Simulation summary

With r2SCAN, we obtain for SnZr4C2P (space group P-6m2) a states at Fermi level with spin-orbit coupling of 0.26 per eV per atom.

Calculations on BaSrZnTe3 (space group Pnma) with r2SCAN+rVV10 yield a quadrupole coupling size (Sr) of 11.6 MHz, a highest NQR line (Sr) of 1.77 MHz, a field gradient Vzz (Zn) of -1.43 ×10²¹ V/m², a field gradient's asymmetry (Zn) of 0.49, a quadrupole coupling size (Zn) of 4.23 MHz and a highest NQR line (Zn) of 1.22 MHz.

With r2SCAN+rVV10, we obtain for KTl2SbBr6 (space group R3) a mean electron mass of 1.70 m_e.

Calculations on GaHf2Ge (space group P21/m) with r2SCAN yield a calculated band gap with spin-orbit coupling of 0.00 eV.

Calculations on ordered Ba0.5Sr0.5NbO3 (space group P4/mmm) with r2SCAN yield an elastic constant (C11) of 357 GPa, an elastic constant (C12) of 103 GPa, an elastic constant (C13) of 102 GPa, an elastic constant (C33) of 360 GPa, an elastic constant (C44) of 76.2 GPa and an elastic constant (C66) of 78.3 GPa.

Calculations on NH4CN7 (space group P21) with r2SCAN+rVV10 yield a nearest neighbours (H–N) of 1.02 Å, a nearest neighbours (N–N) of 1.13 Å and a nearest neighbours (C–N) of 1.33 Å.

With r2SCAN+rVV10, we obtain for Cd4CsAs3 (space group R-3m) an energy of formation of -0.34 eV/atom.

With r2SCAN, we obtain for the Mössbauer hyperfine parameters of 237Np in ZrNpSrO6 (space group P-31c) an isomer shift against NpAl2 (Np) of -60 mm/s.

With r2SCAN+rVV10 shifted to the HSE06 gap, we obtain for ordered Sn0.5Ge0.5S (space group Pmn21) a refractive index at long wavelengths of 3.40, an electronic permittivity of 11.6, a refractive index at 589 nm of 4.27, a birefringence at long wavelengths of 0.156, a birefringence at 589 nm of 0.590 and an onset of direct absorption at 1 per μm of 1.83 eV.

Calculations on RbGeCl5 (space group Imm2) with r2SCAN+rVV10 yield an electron density of states mass of 1.5 m_e, an effective density of conduction states at 300 K of 4.7e+19 per cm³, a distance to the next conduction band of 2.84 eV, a hole mass of 2.8 m_e, a hole density of states mass of 3.1 m_e and an effective density of valence states at 300 K of 1.4e+20 per cm³.

Calculations on C13H10Cl2N2O (space group C2/c) with r2SCAN+rVV10 yield a mean electron mass of 2.40 m_e.

Calculations on AlAuSc2C (space group P4/mmm) with r2SCAN yield a unscreened plasma energy of free electrons of 4.54 eV, a lowest plasmon of 14.02 eV, a plasmonic quality −ε1/ε2 at 633 nm of 0.09, a sunlight absorbed by an opaque piece of 44 %, a daylight through a 10 nm film of 36 % and a width of hyperbolic range of 0.00 eV.